With DFT-PBE, we obtain for the AgMo(010) surface (space group P21/m, No. 11) (film 6.1 angstroms in thickness) a density of states within about 0.2 eV of the Fermi level of 0.840 states/eV per atom.